Calculated properties

Ti(N(CH3)2)2Cl adsorbed on N/Ti-terminated TiN(100) was studied in rev-vdW-DF2, where its Ti-C bond length within the adsorbate equals 2.55 Å and its Ti-Cl bond length within the adsorbate equals 2.35 Å.